DFT results

PET-OMAD-S (machine-learned potential) predicts that MgHgO2 (R-3m) has a lowest optical phonon at the zone centre (negative if imaginary) of 121.2 cm⁻¹.
PET-OMat-S (machine-learned potential) gives InAl₃BAs₅ (No. 160) a lowest optical phonon at the zone centre (negative if imaginary) of 37.05 cm⁻¹.
PET-OMAD-S (machine-learned potential) gives InAlB₂N₄ (No. 121) a lowest optical phonon at the zone centre (negative if imaginary) of 247.8 cm⁻¹.
MACE-MPA-0 (machine-learned potential) predicts that V₅Cu (No. 65) has a lowest optical phonon at the zone centre (negative if imaginary) of 127.8 cm⁻¹.
SevenNet-0 (machine-learned potential) gives Zn₅SnSi (No. 123) a lowest optical phonon at the zone centre (negative if imaginary) of -28.54 cm⁻¹.
PBEsol predicts that GaB₂NAs₂ (No. 156) (P = 6 GPa) has a lowest optical phonon at the zone centre (negative if imaginary) of 103.3 cm⁻¹.
PET-OMat-S (machine-learned potential) gives AlP (P42/mnm) a lowest optical phonon at the zone centre (negative if imaginary) of 51.08 cm⁻¹.
r2SCAN predicts that WV₂C₂ (No. 166) (keeping the TiV₂C₂ lattice) has a lowest optical phonon at the zone centre (negative if imaginary) of 164.3 cm⁻¹.